Q: What does ωB97M-V/C-PCM//B3LYP-D4 give for the aqueous cleavage of the Ti-N bond of Ti(OOH)(OH)2-NHTi(OH)3 (a cluster model of titanium nitride in peroxide) by F⁻ (3 further explicit waters, etchant at 1 mol/L, a path on which the metal first binds the new group) (remark: this method missed its lab check; includes the metal's uptake of water; the metal may hold too few waters; forms with a further bridge, which can be much lower, were left out)?
A: The free energy of the pre-reaction complex with respect to the isolated reactants at 25 °C is 10.4 kJ mol⁻¹, the ΔG‡(TS1) vs. separated reactants (Ti–F formation, 25 °C) is 25.9 kJ mol⁻¹, the ΔG(separated reactants → intermediate) at 25 °C, with the bond still intact and a new ligand other than water on the metal is -29.2 kJ mol⁻¹, the relative free energy of TS2 at 25 °C (Ti-N cleavage, separated reactants taken as zero) is -8.7 kJ mol⁻¹ and the Gibbs energy ΔG of the post-reactive complex relative to the reactants at infinite separation (25 °C) is -68.8 kJ mol⁻¹.

Q: What does PBEsol on HSE06 geometries give for an O vacancy with added 2 H (charge +4; 0.3 Å into the amorphous In3GaZn2O8 from the interface; nearest its centre are O at 2.0 Å, In at 2.2 Å and O at 2.3 Å) in a stack of non-crystalline Al2O3 layer over a non-crystalline In3GaZn2O8 underlayer (remark: atoms' shifts narrowly missed their lab check; one small model of the interface; includes a wider rearrangement of the stack; the passivant doesn't stay bonded at the defect; a lower structure may be missing)?
A: The defect-induced O 1s core-level binding-energy shift without final-state effects, for an individual atom 2.0 Å from the defect centre is -0.07 eV, the defect-induced In 3d core-level binding-energy shift without final-state effects, for an individual atom 2.2 Å from the defect centre is 0.50 eV, the defect-induced O 1s core-level binding-energy shift without final-state effects, for an individual atom 2.3 Å from the defect centre is 2.79 eV, the defect-induced Ga 2p core-level binding-energy shift without final-state effects, for an individual atom 2.5 Å from the defect centre is -0.01 eV, the defect-induced O 1s core-level binding-energy shift without final-state effects, for an individual atom 2.5 Å from the defect centre is 0.98 eV and the defect-induced Al 2p core-level binding-energy shift without final-state effects, for an individual atom 2.7 Å from the defect centre is 1.07 eV.

Q: What does harmonic transition-state theory on RPBE//rev-vdW-DF2 give for the reaction Co(iPr-amd)2* → Co(CH3CH(CH2)NC(CH3)NCH(CH3)CH3)(iPr-amd)* + H* on Co/Si-terminated CoSi(100) (iPr-amd: N,N'-diisopropylacetamidinate) (remark: close to its periodic image, so may depend on the cell's size; may be bound too weakly, as this method favours another spin; the barrier may be too low, as DFT didn't follow the whole path)?
A: The 200 °C forward rate constant, log10(k/s⁻¹) is 6.6, the 300 °C forward rate constant, log10(k/s⁻¹) is 7.6 and the 400 °C forward rate constant, log10(k/s⁻¹) is 8.2.

Task: estimate the r2SCAN with HSE06 band edges result for Li incorporated on the Zr sublattice in zirconium(IV) oxide in P4_2/nmc (best-case growth conditions for incorporation, μ_Li = -2.75 eV and μ_Zr = -8.96 eV with the elemental standard states as zero) (remark: not checked against measurements).
Answer: defect formation energy at mid-gap 0.56 eV

Task: estimate the RPBE//rev-vdW-DF2 result for the reaction Ru(Me-amd)2(CO)2(g) + 6 Al(CH3)3(g) → RuAl6(s) + 2 CH3CHNCH3(g) + CH2NH(g) + HCN(g) + 2 CO(g) + 18 CH3(g) (Me-amd: N,N'-dimethylacetamidinate) (remark: this method missed its lab check, putting depositions too far uphill).
Answer: electronic energy of reaction 31.30 eV, reaction free energy at 200 °C with each gas at 1 bar 18.34 eV, reaction free energy at 300 °C with each gas at 1 bar 16.04 eV and reaction free energy at 400 °C with each gas at 1 bar 13.77 eV

Task: estimate the ωB97X-D3(BJ) result for the gas-phase reaction Ga(C2H5)3 + CH3OH → Ga(C2H5)2(CH3O) + C2H6.
Answer: entropy change of the reaction at 298 K and 1 bar -7.5 J/(mol K) and zero-point vibrational energy contribution to the heat of reaction 2.9 kJ mol⁻¹

Q: What does CCSD(T)//ωB97X-D3(BJ) give for the gas-phase dissociative ionization e⁻ + AlF3(OMe2) → AlF3 + Me2O⁺ + 2 e⁻ (remark: not checked against measurements)?
A: The thermochemical threshold E_th(0 K) is 11.46 eV.

Task: estimate the scalar-relativistic MP2 result for an isolated pair of neutral Ar and Pt atoms (lowest electronic state found, relative to the separate atoms) (remark: not checked against measurements; lacks spin-orbit coupling, which matters here).
Answer: interaction energy at a separation of 2.8 Å 0.024 eV

Task: estimate the rev-vdW-DF2 result for SiH3N(CH3)2 adsorbed on Si-terminated NiSi2(111) (remark: this method missed its lab check on binding energies).
Answer: harmonic ΔG_ads at 200 °C, 10 Pa 0.48 eV, harmonic ΔG_ads at 300 °C, 10 Pa 0.76 eV and harmonic ΔG_ads at 400 °C, 10 Pa 1.03 eV

Task: estimate the r2SCAN on HSE06 geometries result for interstitial O in cubic Y2O3 in Ia-3 (charge -1, spin 1/2, about C1 symmetry, nucleus: Y with 7 O at 2.26 to 2.38 Å, 2.26 Å from the atom with the most spin, mean of 2 alike) (remark: this charge is never the stable one).
Answer: Voronoi spin population of the atom -0.007 electrons

Task: estimate the r2SCAN+rVV10 result for MoO2Cl2 adsorbed on a full inhibitor layer of pivalic acid (bound by tBuCOOH + NH2* → C5H9O2* + NH3; 3.4 per nm²) on amorphous Si3N4 with 4.3 NH2 and 4.3 NH per nm² (1.16 nm² cell) (remark: one patch of a glass that a learned potential made; the slab has a lower form).
Answer: d_min(Mo_molecule–H_inhibitor) 3.25 Å, h(Mo) of the precursor above the uppermost heavy atom of the unperturbed layer 1.9 Å and Bader net charge of the adsorbate -0.01 e

Q: What does GGA-PBEsol give for BaCuP in P6_3/mmc (r2SCAN-optimized geometry)?
A: The average Fermi velocity is 4.59 ×10⁵ m/s.